DFT results

Compound, Symmetry, Method, Shear modulus [GPa], Young's modulus E [GPa], Transverse contraction ratio, Calculated density [g cm⁻³], B [GPa], Ranganathan–Ostoja-Starzewski anisotropy index
orthorhombic Pt2LaSr, Amm2, r2SCAN, 25.6, 68.4, 0.33, 9.97, 68.3, 0.41
tetragonal Ga3Zn4Sr, P4/mmm, r2SCAN, 29.1, 75.7, 0.30, 6.11, 63.7, 0.33
monoclinic Y3Si3O10F, P2_1/c, r2SCAN, 60.5, 157, 0.30, 4.18, 129, 0.54
cubic Co7Zr4Si6, Im-3m, r2SCAN, 125, 308, 0.23, 6.89, 189, 0.24